First-principles data

PBEsol on rescaled r2SCAN geometries run on Cu [Fm-3m, cubic], (100) cleavage through a layer of substitutional Mg on Cu sites, 3.92 Mg per nm² or 1 per 4 primitive cells of the plane, neutral cell, cut between atomic planes 1.79 Å apart (remark: not checked against measurements) finished: energy per unit cross-sectional area to cleave into two relaxed surfaces = 3.16 J m-2